Formula, Space group, Method, Remark, Result
CrPt6Sn, P4/mmm, MS1, -, mean atomic volume 15.1 Å^3/atom
LaCoSn6, P4/mmm, PET-OMat-S (machine-learned potential), doubtful: the cell is unstable against strain in DFT, elastic modulus C11 65.09 GPa; elastic modulus C12 59.35 GPa; elastic modulus C13 38.32 GPa; elastic modulus C33 98.44 GPa; elastic modulus C44 -5.12 GPa
AgCd2AlSe4, I-42m, MS2, -, "theoretical direct gap E_g,dir 1.157 eV"
Nb4Mo3Ru2, P-3m1, HSE06, -, density of states N(E) averaged over approximately E_F ± 0.2 eV 0.469 states/eV per atom